Calculated properties

Ni3Cu3Al2 (P-4m2) (-1% biaxial strain in the (110) plane) was studied in DFT-PBEsol, where its out-of-plane strain normal to (110) equals 0.849 %. Within DFT (r2SCAN), LaIrSi₃ (I4mm, #107) (-1.5% biaxial strain in the (110) plane) is found to have an out-of-plane strain normal to (110) of 1.281 %. Ga₂AlNSb₂ (I-4m2, #119) (+2% biaxial strain in the (110) plane) was studied in DFT-PBE, where its out-of-plane strain normal to (110) equals -2.453 %.